DFT results

Compound  Method  Remark  Result
Ge$_{0.22}$Sb$_{0.19}$S$_{0.59}$ glass  a learned potential  -  mass density ρ$_m$ 3.459 g cm⁻³; number density n 35.89 atoms/nm³; mean coordination number 2.654
glassy Ni$_{0.5}$Ta$_{0.3}$B$_{0.2}$  r²SCAN  a learned potential made the glass  material density 12.07 g cm⁻³; mean coordination number 11.8; mean bond distance 2.540 Å; formation energy -0.232 eV atom⁻¹
amorphous Al43B29Si28 oxide  r²SCAN+rVV10  a learned potential made the glass  material density 2.461 g cm⁻³; elastic modulus 75.7 GPa; average cation coordination number 3.89; mean bond distance 1.650 Å; formation energy -2.91 eV atom⁻¹
amorphous Si63Al37 oxynitride with 35% N  r²SCAN+rVV10  a learned potential made the glass  material density 2.823 g cm⁻³; elastic modulus 150 GPa; average cation coordination number 4.10; mean bond distance 1.737 Å; formation energy -2.30 eV atom⁻¹
amorphous As50Sn5Te45  r²SCAN+rVV10  a learned potential made the glass  material density 5.384 g cm⁻³; elastic modulus 21.7 GPa; mean coordination number 2.66; mean bond distance 2.658 Å; formation energy 0.0902 eV atom⁻¹
glassy Ni$_{0.46}$Fe$_{0.31}$Cu$_{0.08}$B$_{0.15}$  r²SCAN  a learned potential made the glass  material density 8.122 g cm⁻³; mean coordination number 12.1; mean bond distance 2.447 Å; formation energy 0.00863 eV atom⁻¹
glassy Fe$_{0.48}$Co$_{0.3}$W$_{0.05}$B$_{0.17}$  r²SCAN  a learned potential made the glass  material density 8.618 g cm⁻³; mean coordination number 12.2; mean bond distance 2.479 Å; formation energy 0.0506 eV atom⁻¹
Ge$_{0.11}$Sb$_{0.25}$Te$_{0.29}$Se$_{0.35}$ glass  r²SCAN+rVV10  a learned potential made the glass  material density 5.232 g cm⁻³; elastic modulus 18.7 GPa; mean coordination number 2.59; mean bond distance 2.657 Å; formation energy -0.103 eV atom⁻¹
a-Ta$_{16.3}$Bi$_{11.4}$Te$_{4.9}$O$_{67.5}$  r²SCAN+rVV10  a learned potential made the glass  material density 7.581 g cm⁻³; elastic modulus 64.3 GPa; average cation coordination number 5.37; mean bond distance 2.094 Å; formation energy -2.28 eV atom⁻¹
As$_{0.42}$S$_{0.58}$ glass  a learned potential  -  mass density ρ$_m$ 3.027 g cm⁻³; number density n 36.41 atoms/nm³; mean coordination number 2.422
amorphous Si90Mg10 oxynitride with 15% N  r²SCAN+rVV10  a learned potential made the glass  material density 2.370 g cm⁻³; elastic modulus 83.7 GPa; average cation coordination number 4.01; mean bond distance 1.686 Å; formation energy -2.61 eV atom⁻¹
SiBO$_x$N$_y$ glass (Si:B = 78:22, O:N = 84:16)  r²SCAN+rVV10  a learned potential made the glass  material density 2.331 g cm⁻³; elastic modulus 84.3 GPa; average cation coordination number 3.75; mean bond distance 1.599 Å; formation energy -2.52 eV atom⁻¹
amorphous Si59B41 oxide  r²SCAN+rVV10  a learned potential made the glass  material density 2.074 g cm⁻³; elastic modulus 43.3 GPa; average cation coordination number 3.58; mean bond distance 1.533 Å; formation energy -2.80 eV atom⁻¹
Se$_{0.5}$Sb$_{0.4}$Ge$_{0.1}$ glass  r²SCAN+rVV10  a learned potential made the glass  material density 5.172 g cm⁻³; elastic modulus 19.5 GPa; mean coordination number 2.68; mean bond distance 2.637 Å; formation energy -0.125 eV atom⁻¹
glassy Co$_{0.89}$Hf$_{0.11}$  r²SCAN  a learned potential made the glass  material density 9.996 g cm⁻³; mean coordination number 12.6; mean bond distance 2.578 Å; formation energy 0.00298 eV atom⁻¹
amorphous La74Zr26 oxide  r²SCAN+rVV10  a learned potential made the glass  material density 6.035 g cm⁻³; elastic modulus 87.2 GPa; average cation coordination number 6.49; mean bond distance 2.387 Å; formation energy -3.70 eV atom⁻¹